DFT results

When In5N2As2Sb [R3m] is calculated with PET-OMAD-S (machine-learned potential), the volume is 23.7 Å³ per atom. We ran PET-OMat-S (machine-learned potential) on Y5CuTe4 [I4/m] and found that its bulk elastic modulus is 54 GPa. We ran DFT (PBEsol) on the (110) surface plane of full-Heusler Co2MnGa (4.0 Å slab) and found that its net magnetic moment μ is 1.30 μB/atom. We ran DFT-LDA on TiCuAu8 [C2/m] (remark: doubtful: it includes the strain energy of another functional's geometry) and found that its ΔH_mix relative to TiAu9 (C2/m) and TiCu9 (C2/m) is -15.64 meV atom⁻¹. We ran PET-OMAD-S (machine-learned potential) on the (11-20) surface of InAlPSb [P3m1] (8.5 Å film) and found that its surface energy per unit area is 0.46 J/m2. When Cr-site Ni in Mg2InCr3S8 [R-3m] (on 1 of 6 sublattice sites) is calculated with DFT (r2SCAN) (remark: not the ground state), the a is 7.245 Å, the c lattice constant is 18.07 Å, the average distance from the dopant site to its 6 nearest neighbors is 2.405 Å and the change in average atomic volume is -0.775 %. We ran r2SCAN+SOC on the (010) surface plane of LaAs2 [P2_1/c] (13.7 Å slab) (remark: doubtful) and found that its work function is 3.38 eV. When the (10-10) surface of Ti5Ta [P-62m] (17.4 Å film) is calculated with EAM (force field), the surface energy per unit area is 1.45 J/m2. We ran SOGGA on SrPtAuIn [R3m] and found that its near-Fermi-level density of states (DOS, window half-width ≈ 0.4 eV) is 0.411 states/eV per atom. We ran rev-vdW-DF2 on the (110) surface plane of MgHfNi2Bi2 [I-42d] (8.7 Å slab) and found that its work function is 4.15 eV. When the (11-20) surface plane of BaNiGe2 [R-3m] (8.1 Å slab) is calculated with DFT (PBEsol), the surface energy per unit area is 0.82 J/m2. When the (110) surface plane of Sc5IrNi4 [P4/mmm] (8.8 Å slab) is calculated with hybrid DFT (HSE06) (remark: doubtful: it includes the strain energy of another functional's geometry), the surface energy per unit area is 1.43 J/m2. We ran DFT-LDA on the (110) surface plane of RuPdAs [F-43m] (10.1 Å slab) and found that its near-Fermi-level density of states (DOS, window half-width ≈ 0.2 eV) is 0.657 states/eV per atom. When InAl4P2As3 [Cm] is calculated with DFT (PBEsol), the volume is 22.8 Å³ per atom. We ran DFT (PBEsol) on the (100) surface plane of CaMgIn [P4/nmm] (17.8 Å slab) and found that its surface energy per unit area is 0.80 J/m2. We ran WC on a neutral Ni-on-Rh antisite defect in Fe4Rh4Ni5 [P-1] (supercell of 26 atoms) and found that its near-Fermi-level density of states (DOS, window half-width ≈ 0.4 eV) is 1.052 states/eV per atom, its spin polarization P close to the Fermi level is -27.15 %, its total spin moment per cell is 34.73 μ_B and its highest spin magnetic moment among all atomic sites is 2.911 μ_B. We ran DFT (r2SCAN) on the (110) surface of Sc5RhIn4 [P4/mmm] (8.9 Å film) and found that its surface energy per unit area is 1.16 J/m2. We ran DFT (r2SCAN) on Y3Ge2 [P4/mbm] and found that its a is 7.588 Å, its c lattice constant is 4.257 Å, its theoretical density is 5.582 g/cm3, its average distance from each atom to its closest neighbor is 2.893 Å and its smallest interatomic separation is 2.692 Å. When LaBiO4 [C2/c] is calculated with MACE-MPA-0 (machine-learned potential), the Hill-averaged shear modulus GH is 47.79 GPa, the polycrystalline Young's modulus (Hill) is 125.0 GPa, the νH is 0.308, the longitudinal wave velocity of the polycrystalline aggregate is 4.801 km/s, the polycrystalline transverse sound velocity is 2.529 km/s and the Debye temperature derived from elastic moduli is 339.4 K. When MgRh2Ni [I-4m2] is calculated with optB86b-vdW, the near-Fermi-level density of states (DOS, window half-width ≈ 0.4 eV) is 1.080 states/eV per atom. We ran r2SCAN+rVV10 on Y substituting for Sc (next to 3 Ga, 1 Ni, 4 Ru and 6 Sc) in Sc4Ru2NiGa [R-3m] (1 in 16) and found that its near-Fermi-level density of states (DOS, window half-width ≈ 0.4 eV) is 0.494 states/eV per atom. When a neutral B self-interstitial in Ba2SrPt7B2 [C2/m] (vs. pure elements, 36 atoms/cell) is calculated with MACE-MPA-0 (machine-learned potential), the E_form is 0.59 eV. We ran hybrid DFT (HSE06) on the (10-10) surface of NbTi2C3 [P-3m1] (10.7 Å film) (remark: doubtful: it includes the strain energy of another functional's geometry) and found that its surface energy per unit area is 3.91 J/m2. When ZrTaN3 [Pnma] is calculated with r2SCAN+D3(BJ)-ATM, the theoretical HOMO-LUMO gap is 0.153 eV.